Crystal	System	Functional	Remark	Result
MoSi₂ growth on Si-terminated h-MoSi₂(10-11) by thermal ALD with sequential MoF₅ and SiH₃Cl pulses	doses: 10 Pa for 2 s then 100 Pa for 10 s, with 5 s purges	a mean-field microkinetic model on optB88-vdW//rev-vdW-DF2 (worse than guessing on published processes)	this model missed its lab check; some by-products' volatility is assumed; saturation is unsure, as dense layers rebuild the surface; no growth of MoSi2; that may be false, as this functional puts deposition too far uphill; not yet steady	net growth per cycle of molybdenum at a deposition temperature of 200 °C 0.00 atoms/nm²; net growth per cycle of silicon at a deposition temperature of 200 °C 0.00 atoms/nm²
Mo growth on Mo(321) by thermal ALD, half-cycle A: MoCl₄, half-cycle B: CH₃OH	doses: 10 Pa for 2 s then 100 Pa for 10 s, with 5 s purges	a mean-field microkinetic model on rev-vdW-DF2 (worse than guessing on published processes)	this model missed its lab check; every site acts as a step edge in the model; saturation is unsure, as dense layers rebuild the surface; no growth of Mo, with solid C favoured; that may be false, as this functional puts deposition too far uphill; not yet steady	net growth per cycle of molybdenum at a deposition temperature of 400 °C -0.011 atoms/nm²
thermal atomic layer deposition of Mo₃Si on the silicon-terminated (110) surface of Mo₃Si from Mo(N(CH₃)₂)4, SiCl₄ and H₂ pulsed in that order	doses: 10 Pa for 2 s then 100 Pa for 10 s then 100 Pa for 10 s, with 5 s purges	a mean-field microkinetic model on rev-vdW-DF2 (worse than guessing on published processes)	this model missed its lab check; growth from the precursor alone may be false; the model has no sink for the precursor's carbon, so any that stays limits growth; saturation is unsure, as dense layers rebuild the surface; self-limited growth, off the film's composition; the precursor alone deposits more if its residues can form a compound	net growth per cycle of molybdenum at a deposition temperature of 200 °C 22 atoms/nm²; net growth per cycle of silicon at a deposition temperature of 200 °C 1.8 atoms/nm²